Computed values

With GGA-PBEsol, we obtain for ordered Hf₀.₇₅Zr₀.₂₅O₂ in I4̄2m (+2.4% biaxial strain in the (100) plane) an electron band mass of 1.37 m₀.
With RPBE+D3, we obtain for K4Cl3Br in R-3m (+3% biaxial strain in the (0001) plane) an electron band mass of 0.44 m₀.
Calculations on GaAl₅PSb₄As in Pm (+1.5% biaxial strain in the (100) plane, other dimensions held) with GGA-PBE yield an electron band mass of 0.08 m₀.
Calculations on Hg₄GaVO₈ in F222 (+1.8% shear strain between [001] and [010]) with vdW-DF-C09 (remark: doubtful: the differences between the cells may be largely numerical noise or rounding) yield an electron band mass of 0.40 m₀.
With r²SCAN, we obtain for ZrGeSi₂O₈ in C2/m an electron band mass of 1.10 m₀.
With mBJ, we obtain for HfVO4 in P-4m2 (remark: doubtful) an electron band mass of 1.26 m₀.
Calculations on Mg₂Sn₂GeO₈ in C2/m with r²SCAN yield an electron band mass of 0.31 m₀.
Calculations on Cs₂SnBrI₅ in I4mm with vdW-DF (remark: doubtful: the gap is so narrow that the bands may be inverted) yield an electron band mass of 0.24 m₀.
With GGA-PBE, we obtain for Ge₂SnTiO₆ in P4/mmm an electron band mass of 0.29 m₀.
Calculations on W₃MoS₄Se₄ in P3m1 (-2% biaxial strain in the (0001) plane) with PBE+D3(BJ) yield an electron band mass of 0.47 m₀.
Calculations on InGaAlP₃ in Cm with GGA-PBE yield an electron band mass of 0.12 m₀.
With GGA-PBEsol, we obtain for ZrSi₇C₈ in P3m1 an electron band mass of 0.93 m₀.